r2SCAN on r2SCAN+rVV10 geometries gives 2H-MoS2:N (P63/mmc, [N] = 5.8×10²⁰ cm⁻³, 1.56% of S sites) (layered bulk, periodic dopants (q = 0), undoped r2SCAN+rVV10 cell, w/o SOC) (remark: the same calculation in HSE06 missed its lab check) a m_opt (pristine host, rigid-band model, equal hole density) of 0.845 m₀ and an unscreened plasma energy Ep for an equal density of holes in the frozen band structure of the undoped crystal of 0.970 eV. r2SCAN ΔSCF on r2SCAN+rVV10 geometries gives an O atom (bonded to C, and to Hf of the surface) of intact adsorbed CoCp(CO)2 on pristine monoclinic HfO2(001) (adsorbate coverage of 0.95 per nm²) (remark: not checked against measurements; the surface is metastable, as it has a lower form; a bond of the surface opens; less sure, as electrons probably drifted into a level that the hole pulls down) a core-level O 1s binding-energy shift (relative to O bonded to C in gaseous CoCp(CO)2) of -1.91 eV and a final-state (screening) part of the O 1s shift (relative to O bonded to C in gaseous CoCp(CO)2) of -1.36 eV. HSE06 gives Au on Si's site next to Se on Si's site in diamond cubic Si (Fd-3m) (charge 0, spin 1/2, about Cs symmetry, nucleus: Si with 4 Si at 2.36 to 2.37 Å, 3.79 Å from the atom with the most spin, mean of 2 alike) (remark: sensitive to the k-mesh; the isotropic part lacks core polarization) a ²⁹Si HFC Axx (principal value of smallest magnitude) of -20.1 MHz, a middle principal silicon-29 HFC value by magnitude of -21.8 MHz and a ²⁹Si A-tensor eigenvalue of greatest magnitude of -32.8 MHz. r2SCAN with semicore states predicts that an O atom (bonded to 2 Ga and 2 Zn at 1.90 to 2.05 Å) in amorphous In-Ga-Zn oxide (In:Ga:Zn = 2:1:2) (defect-free, quenched sample 6) (remark: such values missed their lab check; a learned potential made the glass) has a ¹⁷O quadrupole coupling C_Q (eQV_zz/h) of -2.37 MHz. HSE06 predicts that an As dangling bond (backed by two Ga) with added SH near the interface of Al2O3 on As-terminated GaAs(001) (top interface Al2O3/GaAs(001) with As termination, no. 1, 0.7 Å on the GaAs side) (remark: one site in one model; one charge is only metastable; a lower structure may be missing; the passivant also bonds to other atoms; the passivant doesn't stay bonded at the defect; the defect moves or rebonds away from this site; this method missed its lab check) has an Et − Ev (+2/0), GaAs of -0.35 eV. rev-vdW-DF2 gives the reaction 1/2 [ScBr3]2(g) + 7/2 Si2Cl6(g) → ScSi(s) + 3 SiBrCl3(g) + 3 SiCl4(g) (remark: this method missed its lab check, putting depositions too far uphill) an electronic contribution to the reaction energy of 1.22 eV, a reaction free energy ΔG(T = 200 °C, pi = 1 bar for each gas) of 0.06 eV, a reaction free energy ΔG(T = 300 °C, pi = 1 bar for each gas) of -0.15 eV and a reaction free energy ΔG(T = 400 °C, pi = 1 bar for each gas) of -0.36 eV. r2SCAN+rVV10 predicts that the band of the rock of NH2 bonded to Si (5 modes per cell) at the reacting site before the step N-H* + Hf(NMe2)4 → N-Hf(NMe2)3* + HNMe2 on β-Si3N4(0001) with 6.0 NH2 and 6.0 NH per nm² (1.5 nm² cell) (remark: not checked against measurements) has an out-of-plane IR intensity per cell of 8.3 km/mol. HSE06 on r2SCAN geometries gives an O atom (bonded to 2 In and 1 Zn; 2.92 Å from the defect) at an O vacancy (charge +2; the missing O was bonded to 2 In and 1 Ga; nearest metals Ga at 1.8 Å, In at 2.4 Å, In at 2.6 Å, Zn at 3.2 Å and In at 3.5 Å) in In-Ga-Zn oxide (amorphous, 5:1:6 metal atomic ratio) (remark: such values missed their lab check; a learned potential made the glass) a ¹⁷O quadrupole coupling C_Q (eQV_zz/h) of 4.31 MHz. transition-state theory on HSE06-D3(BJ)//r2SCAN+rVV10 with a ωB97M-V cluster correction gives the etch step (*O)2Si(OH)2 + H2O(g) → (*O)Si(OH)3 + *OH (H2O breaking the Si-O back bond; once the site has reacted with 1 H2O) on amorphous SiO2 surface bearing 1.4 free OH groups per square nanometer (Si site with initial Si-O bond lengths of 1.61, 1.62, 1.63 and 1.63 Å, cleavage of the 1.63 Å bond, 1.45 nm² surface cell) (remark: r2SCAN+rVV10 missed its lab check on barriers; a higher saddle may lie on the way; one patch of a glass that a learned potential made; one site of one small amorphous model; the surface is metastable, as it has a lower form) a log10 reaction rate (s⁻¹ per free site, from gas, 1 Torr, 25 °C) of -13.7, a log10 reaction rate (s⁻¹ per free site, from gas, 1 Torr, 250 °C) of -7.2, a log10 reaction rate (s⁻¹ per free site, from gas, 1 Torr, 600 °C) of -3.7, a common logarithm of the rate coefficient in s⁻¹ for crossing the barrier from the adsorbed state at 25 °C of -11.7, a common logarithm of the rate coefficient in s⁻¹ for crossing the barrier from the adsorbed state at 250 °C of -1.5 and a common logarithm of the rate coefficient in s⁻¹ for crossing the barrier from the adsorbed state at 600 °C of 3.9. r2SCAN gives heavily N-doped Si3Ge (P-4m2) with 3.12% substitution on the Ge sublattice (3.8×10²⁰ cm⁻³) (ordered alloy host, neutral dopants in a periodic supercell, lattice fixed at undoped r2SCAN values, Cs site, without spin-orbit coupling) (remark: not checked against measurements; another form is close in energy, and other methods may prefer it; the conduction band edge is ill-defined) a change in energy on doping of the lowest minority-spin level arising from the splitting of the conduction band edge of -0.259 eV, a weight of the conduction band minimum (CBM) state in its lowest split level, minority spin of 27 %, a shift of the second-lowest minority-spin CBM-derived level upon doping of 0.090 eV and a share of the conduction-band-edge spectral weight in its second-lowest split component (minority spin) of 67 %. PBEsol gives anatase-phase TiO2 with 1 In substituted for Ti and 1 Li inserted interstitially in a cell of 16 formula units (most stable configuration found, fully relaxed cell, P1 symmetry, ideal anatase axes with a ≤ b) (remark: not checked against measurements; functionals give different space groups; the cell is polar, so this may be a frozen ferroelectric's response; includes local shifts around the defects) a P_ion (formal charges) of 1.9 μC/cm². r2SCAN predicts that an In atom (neighbours O at 2.11, 2.18, 2.20, 2.21, 2.33 and 2.49 Å; nearest metal Ga at 3.11 Å; 4.25 Å from the defect) at an O vacancy holding one H (charge 0; as H on metal; the missing O was bonded to 2 In and 1 Ga; nearest metals Ga at 1.9 Å, In at 2.3 Å, Zn at 2.7 Å, In at 2.7 Å and In at 3.6 Å) in non-crystalline InGaZnO4 formed by cooling at 270 kelvin per picosecond (remark: not checked against measurements; a learned potential made the glass; it may ionize in a larger cell; this method's Ga and In couplings were 30 to 70% too small in two measured radicals; the isotropic part lacks core polarization; this form is never the stable one in HSE06) has a ¹¹⁵In hyperfine tensor average (Axx + Ayy + Azz)/3 of 216 MHz, a ¹¹⁵In A-tensor principal value (smallest by absolute value) of 213 MHz, a ¹¹⁵In hyperfine coupling tensor principal component (intermediate in magnitude) of 213 MHz and a ¹¹⁵In HFCC (largest-magnitude principal component) of 221 MHz. r2SCAN gives interstitial O near the interface of amorphous HfO2 on amorphous InGa3Zn2O8 (0.1 Å into the amorphous HfO2 from interface 2, bonded to 1 In + 2 O at charge +2, bonded to 2 Ga + 1 In + 1 Zn at charge -2) (remark: one site in one model; shallow levels aren't counted; the defect moves or rebonds away from this site; its depth differs with its charge) a lowest-formation-energy charge state with the Fermi level at the valence band edge of amorphous InGa3Zn2O8 of 1 e and a charge state of lowest formation energy at the conduction band minimum of amorphous InGa3Zn2O8 of -2 e. PBEsol ΔSCF on r2SCAN+rVV10 geometries predicts that a surface Ta atom (bonded to 5 N, and to N of the adsorbate; 0.6 Å below the adsorbate-free surface's top heavy atom; one of 2 alike) beside intact adsorbed SiH(NMe2)3 on TaN(100) (cubic, clean, distorted) (adsorbate coverage of 0.65 per nm²) (remark: its lab check passed, but had no case like this; the thin slab distorts; the surface is metastable, as it has a lower form; the slab is probably too thin, so it may be 0.4 eV off; its calibration, in a metal, may not carry over) has a binding energy of the Ta 4f7/2 photoemission line (zero at the Fermi level, calibrated using one measured line) of 23.61 eV. PBEsol ΔSCF on r2SCAN+rVV10 geometries predicts that a Ta atom (in C6H18N3Ta; bonded to 3 N, and to 2 O of the surface) of the adsorbed product of the step O-H* + O-Ta(NMe2)4* → (O)2Ta(NMe2)3* + HNMe2 (earlier: Ta(NMe2)5 binds at O-H and loses NMe2 as HNMe2) on amorphous Ta2O5 surface at a coverage of 4.7 OH per nm² (adsorbate coverage of 0.79 per nm²) (remark: not checked against measurements; one small patch, and a learned potential made the glass; the surface is metastable, as it has a lower form; the product may have lower forms; less sure for a transition metal in a compound) has a ΔEB(Ta 4f7/2) relative to Ta bonded to 5 N in gas-phase PDMAT of 0.84 eV. r2SCAN gives an O atom (bonded to 2 In and 1 Ga; 3.36 Å from the defect) at an O vacancy with one H 4.1 Å away (charge -1; as H on metal; the missing O was bonded to 1 In and 2 Ga; the metals nearest to the vacant site are In at 1.6 Å, In at 1.6 Å, In at 2.9 Å, In at 3.2 Å and Ga at 3.5 Å) in amorphous indium-gallium oxide (2:1 In:Ga) (remark: such values missed their lab check; a learned potential made the glass; metals trap two of the electrons, and in HSE06 such forms are almost never as stable as charge +1) a ¹⁷O quadrupole coupling C_Q (eQV_zz/h) of 5.36 MHz and an electric field gradient asymmetry parameter of 0.69.